First-principles data

## YTi2N3 (I4/mmm), +2% isotropic strain within the (001) plane
GGA-PBEsol results
strain-induced change in total energy: 13.06 meV per atom
mean in-plane stress σ∥ (positive = tensile): 9.254 GPa

## HfZr2Se6 (P-31c), +2% biaxial strain in the (0001) plane
rev-vdW-DF2 results
strain-induced change in total energy: 7.720 meV per atom
mean in-plane stress σ∥ (positive = tensile): 2.441 GPa

## In6GaN7 (R3), uniaxial strain ∥ [1-100]: +2.4%, transverse dimensions constant
PET-OMat-S (machine-learned potential) results
strain-induced change in total energy: 5.877 meV per atom
uniaxial normal stress (compression negative): 5.050 GPa

## α-SrSiO3 (C2/c), -1.2% uniaxial strain along [010]
PET-OMat-S (machine-learned potential) results
strain-induced change in total energy: 0.533 meV per atom
uniaxial normal stress (compression negative): -0.927 GPa

## Mo3Pt5 (Pmm2), +3.6% uniaxial strain along [100], other dimensions held
MEAM (force field) results
strain-induced change in total energy: 16.26 meV per atom
uniaxial normal stress (compression negative): 8.923 GPa

## SrGaSiH (P3m1), +2.4% isotropic strain within the (10-10) plane
rev-vdW-DF2 results
strain-induced change in total energy: 6.882 meV per atom
mean in-plane stress σ∥ (positive = tensile): 2.426 GPa

## Ge7C (Pmm2), +3% isotropic strain within the (010) plane
PET-OMat-S (machine-learned potential) results
strain-induced change in total energy: 17.11 meV per atom
mean in-plane stress σ∥ (positive = tensile): 4.179 GPa

## Mg2NiGaO6 (R3), -1% isotropic strain within the (0001) plane
MACE-MPA-0 (machine-learned potential) results
strain-induced change in total energy: 1.601 meV per atom
mean in-plane stress σ∥ (positive = tensile): -2.593 GPa